| crystal | case | method | remark | result |
|---|---|---|---|---|
| gas-phase reaction AlMe3 + HF → AlMe2F + CH4 | - | ωB97M(2)//PBE0-D3(BJ) | - | reaction enthalpy ΔH<sub>r</sub> at T = 298 K -196.8 kJ mol⁻¹ |
| gas-phase reaction Ta(tBu)Cl4 → TaHCl4 + Me2C=CH2 | - | PBE0-D3(BJ) | not checked against measurements | reaction enthalpy ΔH<sub>r</sub> at T = 298 K 93.5 kJ mol⁻¹; molar reaction entropy Δ_rS_m at 298 K and 1 bar 170 J/(mol K) |
| the gas-phase protolysis NbBr5 + HCOOH → Nb(HCOO)Br4 + HBr | - | PBE0-D3(BJ)//ωB97X-D3(BJ) | the same calculation in ωB97M-V missed its lab check on transition metals' reaction enthalpies | enthalpy change of the reaction at 298 K 0.8 kJ mol⁻¹ |
| gas-phase reaction SnEt4 + NH3 → SnEt3(NH2) + C2H6 | - | ωB97M-V//PBE0-D3(BJ) | not checked against measurements | reaction enthalpy ΔH<sub>r</sub> at T = 298 K -23.3 kJ mol⁻¹; Gibbs free energy change of the reaction at 298 K and 1 bar -30 kJ mol⁻¹; Gibbs free energy change of the reaction at 500 K and 1 bar -35 kJ mol⁻¹; Gibbs free energy change of the reaction at 700 K and 1 bar -40 kJ mol⁻¹ |
| gas-phase reaction Al(N(CH3)2)F2 → Al(CH3N)F2 + CH3 | - | r2SCAN+rVV10//PBE0-D3(BJ) | not checked against measurements | reaction enthalpy Δ<sub>r</sub>H at T = 298 K 339.4 kJ mol⁻¹ |
| gas-phase reaction NiF2 + H2 → NiHF + HF | - | PBE0-D3(BJ) | not checked against measurements | reaction enthalpy ΔH<sub>r</sub> at T = 298 K 82.1 kJ mol⁻¹; molar reaction entropy Δ_rS_m at 298 K and 1 bar 36 J/(mol K) |
| the gas-phase reaction BCl2(NiPr2) → BHCl2 + iPrN=CMe2 | - | PBE0-D3(BJ) | not checked against measurements | reaction enthalpy ΔH<sub>r</sub> at T = 298 K 199.4 kJ mol⁻¹; molar reaction entropy Δ_rS_m at 298 K and 1 bar 201 J/(mol K) |
| gas-phase reaction Ag(NMe2) → AgH + MeN=CH2 | - | CCSD(T)//PBE0-D3(BJ) | not checked against measurements | reaction enthalpy ΔH<sub>r</sub> at T = 298 K 35.9 kJ mol⁻¹ |
| gas-phase reaction Al(CH3)3 + cyclo[OSiH2OSiH2] → Al(OSiH2OSiH2CH3)(CH3)2 | second reactant: a molecular model of a siloxane ring of two Si; surface modeled: silica | ωB97M-V//ωB97X-D3(BJ) | not checked against measurements; the new group bends back onto the metal, which a surface may not allow | enthalpy change of the reaction at 298 K -196.7 kJ mol⁻¹; reaction Gibbs energy Δ<sub>r</sub>G at 100 °C and 1 bar -140.4 kJ mol⁻¹; reaction Gibbs energy Δ<sub>r</sub>G at 200 °C and 1 bar -124.8 kJ mol⁻¹; reaction Gibbs energy Δ<sub>r</sub>G at 300 °C and 1 bar -109.3 kJ mol⁻¹; reaction Gibbs energy Δ<sub>r</sub>G at 400 °C and 1 bar -93.8 kJ mol⁻¹ |
| gas-phase ligand exchange Al(CH3CH(CH3)O)(CH3)2 + AlCl3 → Al(CH3)2Cl + Al(CH3CH(CH3)O)Cl2 | - | ωB97M-V//ωB97X-D3(BJ) | not checked against measurements | enthalpy change of the reaction at 298 K -15.6 kJ mol⁻¹; reaction Gibbs energy Δ<sub>r</sub>G at 100 °C and 1 bar -14.0 kJ mol⁻¹; reaction Gibbs energy Δ<sub>r</sub>G at 200 °C and 1 bar -13.5 kJ mol⁻¹; reaction Gibbs energy Δ<sub>r</sub>G at 300 °C and 1 bar -13.0 kJ mol⁻¹; reaction Gibbs energy Δ<sub>r</sub>G at 400 °C and 1 bar -12.4 kJ mol⁻¹ |
| metathesis reaction TaBr<sub>5</sub> + SiH<sub>2</sub>Cl<sub>2</sub> → TaBr<sub>4</sub>Cl + SiH<sub>2</sub>BrCl in the gas phase | - | CCSD(T)//ωB97X-D3(BJ) | not checked against measurements | enthalpy change of the reaction at 298 K 4.1 kJ mol⁻¹ |
| gas-phase reaction Si2Cl6 → 2 SiCl3 | - | PBE0-D3(BJ) | not checked against measurements | reaction enthalpy Δ<sub>r</sub>H at T = 298 K 307.9 kJ mol⁻¹; ΔrS at 298 K, 1 bar 194 J/(mol K) |
| the gas-phase oxidative addition W(CO)5 + H2O → WH(OH)(CO)5 | - | r2SCAN-D4//ωB97X-D3(BJ) | the same calculation in ωB97M-V missed its lab check on transition metals' reaction enthalpies | enthalpy change of the reaction at 298 K -8.5 kJ mol⁻¹ |
| gas-phase silylation reaction NbI<sub>5</sub> + Si<sub>2</sub>H<sub>6</sub> → Nb(SiH<sub>3</sub>)I<sub>4</sub> + SiH<sub>3</sub>I | - | r2SCAN-D4//ωB97X-D3(BJ) | not checked against measurements | enthalpy change of the reaction at 298 K 15.1 kJ mol⁻¹ |
| the gas-phase oxidative addition RhCl(CO)2 + H2O → RhH(OH)Cl(CO)2 | - | r2SCAN-D4//ωB97X-D3(BJ) | the same calculation in ωB97M-V missed its lab check on transition metals' reaction enthalpies | enthalpy change of the reaction at 298 K 7.6 kJ mol⁻¹ |
| gas-phase reaction PH2(tBu) + NH3 → PH(tBu)(NH2) + H2 | - | PBE0-D3(BJ) | not checked against measurements | reaction enthalpy ΔH<sub>r</sub> at T = 298 K 22.8 kJ mol⁻¹; molar reaction entropy Δ_rS_m at 298 K and 1 bar -29 J/(mol K) |
| gas-phase reaction CoCl2 + SiH4 → CoHCl + SiH3Cl | - | r2SCAN-D4//PBE0-D3(BJ) | not checked against measurements | reaction enthalpy ΔH<sub>r</sub> at T = 298 K 84.8 kJ mol⁻¹ |
| gas-phase reaction TiI4 + H2 → TiHI3 + HI | - | ωB97M-V//PBE0-D3(BJ) in PySCF | not checked against measurements | reaction enthalpy ΔH<sub>r</sub> at T = 298 K 144.9 kJ mol⁻¹ |
| the gas-phase abstraction ZrF4 + CH3 → ZrF3 + CH3F | - | r2SCAN-D4//ωB97X-D3(BJ) | the same calculation in ωB97M-V missed its lab check on transition metals' reaction enthalpies | enthalpy change of the reaction at 298 K 206.3 kJ mol⁻¹ |
| gas-phase reaction of NbF<sub>5</sub> with HN(CH<sub>3</sub>)<sub>2</sub> to form Nb(N(CH<sub>3</sub>)<sub>2</sub>)F<sub>4</sub> by proton transfer and HF elimination | - | PBE0-D3(BJ)//ωB97X-D3(BJ) | the same calculation in ωB97M-V missed its lab check on transition metals' reaction enthalpies | enthalpy change of the reaction at 298 K 36.9 kJ mol⁻¹ |
| the gas-phase reaction SnH3(OEt) → SnH3(OH) + C2H4 | - | ωB97M(2)//PBE0-D3(BJ) | not checked against measurements | reaction enthalpy ΔH<sub>r</sub> at T = 298 K 56.6 kJ mol⁻¹ |
| gas-phase reaction Al(CH3)BrCl → AlBrCl + CH3 | - | ωB97M-V//PBE0-D3(BJ) | not checked against measurements | reaction enthalpy Δ<sub>r</sub>H at T = 298 K 354.7 kJ mol⁻¹ |
| gas-phase formation of PtHCl(CO)2 and SiHCl3 from PtCl2(CO)2 and SiH2Cl2 via ligand exchange | - | CCSD(T)//ωB97X-D3(BJ) | not checked against measurements | enthalpy change of the reaction at 298 K -70.9 kJ mol⁻¹ |
| the gas-phase reaction Cu(iPr-amd) → Cu(CH3) + CH3CH(CH3)NC(CH3)NCHCH3 | iPr-amd: N,N'-diisopropylacetamidinate | CCSD(T)//PBE0-D3(BJ) | not checked against measurements | reaction enthalpy Δ<sub>r</sub>H at T = 298 K 150.0 kJ mol⁻¹ |